Formula, Symmetry, Theory, ΔHf [eV per atom]
orthorhombic Cs₂SeF₂Br₂Cl₂, Fmmm, DFT-LDA, -1.70
triclinic LiSe₅S₃, P1, BEEF-vdW, -0.10
tetragonal Mg-Y-Hf compound Mg₃Y₂Hf, P4/mmm, rMS-RPBEl, 0.04
orthorhombic W₂CSi, Imm2, vdW-DF2, 0.37